crystal & symmetry & case & functional & difference between the largest and the smallest expansion along the cell's axes, from 300 K to 800 K, in dynamics under a universal potential [10⁻⁶/K] \\
\hline
NiPdTe & Pnma & temperature: 800 & PET-MAD & 17.7 \\